Crystal	Space group	Functional	E$_{form}$ [eV atom⁻¹]
ScAs3S6	P3	r2SCAN+rVV10	-0.63